Simulation summary

r2SCAN predicts that Zr5Fe2Bi (space group I4/mcm, No. 140) has a formation energy of -0.13 eV per atom.

r2SCAN predicts that Sc4Ir2Al (space group R-3m) has a colour CIELAB (L*) of 71, a colour CIELAB (a*) of -1, a colour CIELAB (b*) of 4 and a colour CIELAB (C*) of 4.